First-principles data

the monoclinic O6P4 (11-1) surface [P2_1/m, monoclinic] was studied in r²SCAN+rVV10 (remark: perhaps lowered by a distortion), where its surface formation energy equals 0.08 J/m^2.
Within r2SCAN, the cubic FeTcV2 (331) surface [Fm-3m, cubic] is found to have a surface formation energy of 2.87 J/m^2.
Within r2SCAN, the tetragonal GeN4OThY2 (100) surface [I4/mcm, tetragonal] is found to have a surface formation energy of 1.73 J/m^2.
The (-111) surface of Ni13Pd2 [P-1] was studied in r2SCAN, where its surface formation energy equals 2.10 J/m^2.